| Compound | Space group | System | Functional | Remark | Result |
|---|---|---|---|---|---|
| orthorhombic ruthenium diboride | - | - | DFT-LDA | - | near-Fermi-level density of states (DOS, window half-width ≈ 0.2 eV) 0.218 states/eV per atom |
| tetragonal BaSr$_2$CaPt | P4/mmm, no. 123 | - | MS2 | - | near-Fermi-level density of states (DOS, window half-width ≈ 0.2 eV) 0.712 states/eV per atom |
| cubic VTi$_3$ | Fm$\bar{3}$m, no. 225 | - | DFT (PBEsol) | doubtful | near-Fermi-level density of states (DOS, window half-width ≈ 0.2 eV) 1.821 states/eV per atom; Fermi velocity averaged over the Fermi surface 2.603 10⁵ m/s; spin polarization near E$_F$ -13.90 %; maximum site-projected spin moment 1.190 μB |
| MoP | P-6m2 | - | DFT (r2SCAN) | - | near-Fermi-level density of states (DOS, window half-width ≈ 0.2 eV) 0.376 states/eV per atom; Fermi velocity averaged over the Fermi surface 6.352 10⁵ m/s; direction-averaged Drude plasma frequency 5.530 eV; intraband plasma energy for polarisation parallel to the basal plane 5.221 eV; unscreened plasma frequency along c 6.100 eV; product of resistivity and electron mean free path, averaged over directions 11.37 10⁻¹⁶ Ω m² |
| cubic Ti$_2$MoAl | Fm$\bar{3}$m, no. 225 | - | LAK | - | near-Fermi-level density of states (DOS, window half-width ≈ 0.2 eV) 0.642 states/eV per atom; Fermi velocity averaged over the Fermi surface 3.323 10⁵ m/s |
| orthorhombic Nb$_2$Pd$_3$ | Immm, no. 71 | - | hybrid DFT (HSE06) | - | near-Fermi-level density of states (DOS, window half-width ≈ 0.2 eV) 0.571 states/eV per atom |
| tetragonal RhNi | P4/mmm, no. 123 | - | r2SCAN+SOC | - | near-Fermi-level density of states (DOS, window half-width ≈ 0.2 eV) 1.456 states/eV per atom |
| tetragonal MgZrZn | P4/nmm, no. 129 | - | N12 | - | near-Fermi-level density of states (DOS, window half-width ≈ 0.2 eV) 0.537 states/eV per atom; G$_{Hill}$ 45.21 GPa; Hill Young's modulus E$_H$ 112.9 GPa; elastic constant C$_{11}$ 137.4 GPa; elastic constant C$_{12}$ 32.10 GPa; elastic constant C$_{13}$ 58.63 GPa |
| Mg3TaIr4 | P4/mmm | - | hybrid DFT (HSE06) | - | near-Fermi-level density of states (DOS, window half-width ≈ 0.2 eV) 0.172 states/eV per atom |
| tetragonal YCu$_4$Zn$_2$ | I4/mmm, no. 139 | (001) in-plane biaxial strain of +0.75% | BLYP | - | near-Fermi-level density of states (DOS, window half-width ≈ 0.2 eV) 0.460 states/eV per atom |
| InAgCaSi2 | I-4m2, tetragonal | - | mBEEF | doubtful | near-Fermi-level density of states (DOS, window half-width ≈ 0.2 eV) 0.219 states/eV per atom |
| Zr4N2SbS | P-6m2 | - | DFT-LDA | - | near-Fermi-level density of states (DOS, window half-width ≈ 0.2 eV) 0.386 states/eV per atom |